Computed values

According to PET-OMat-S (machine-learned potential), ZrTiSi2 [Pmmm] has a lowest optical phonon frequency at Γ (imaginary shown as negative) of -79.16 1/cm.

At the DFT (PBE) level, Cd<sub>3</sub>Ni [Pm-3m] shows an elastic stiffness constant C<sub>44</sub> of 45.17 GPa, a Voigt-Reuss-Hill Poisson ratio ν<sub>VRH</sub> of 0.366, a polycrystalline P-wave velocity of 3.830 km/s, a v<sub>t</sub> (polycrystal) of 1.759 km/s and an elastic-constant Debye temperature T<sub>D</sub> of 226.8 K.